DFT results

crystal; system; method; remark; shortest bond length Ga-O [Å]; longest bond length Ga-O [Å]; bond length Ga-Cl (to the adsorbate) [Å]
InGaZnO4 (amorphous, bare surface); "surface Ga atom (bonded to 4 O, and to Cl of the adsorbate; 1.8 Å below the adsorbate-free surface's top heavy atom) beside intact adsorbed SiHCl3, areal coverage of 0.86 per square nanometer"; r2SCAN+rVV10; "one small patch, and a learned potential made the glass; partly dissociated, with a bond stretched by over 18%; at best metastable, as a reacted form is lower"; 1.81; 2.09; 2.64